DFT results

r²SCAN+rVV10 gives the reaction B-O + H2 → B-H + H-O of one molecule with one B-O bond in borosilicate glass with an atomic ratio B:Si = 4:15 (modeled as Si30B8O72) (at one 1.38 Å B–O bond picked for a low product, with the attacked B bonded to 3 O, and the leaving O to 2 B at 130° to the bond, with the molecule next to it before reaction) (remark: the glass is a bond-switching model) a Bader charge on B at the site of attack of 2.43 e, a q_Bader(leaving O) of -1.63 e, a q_Bader(attacking H of the molecule) of 0.00 e and an AIM charge on the hydrogen atom being transferred of 0.01 e.